Simulation summary

- Ga4Al3P7 (Imm2), neutral P-on-Al antisite (site 1 of 2), 28-atom cell: LC-ωPBE (remark: doubtful) calculated maximum bandgap in the neighbourhood of the Fermi energy 3.566 eV
- GaAlS3 (R32): hybrid DFT (HSE06) calculated maximum bandgap in the neighbourhood of the Fermi energy 2.307 eV, calculated energy gap between occupied and unoccupied states 2.307 eV